- Sc3ZnC4 (Immm): GGA-PBE atomic volume 12 Å3/atom
- RhAsO (Pca2₁): GGA-PBE atomic volume 14 Å3/atom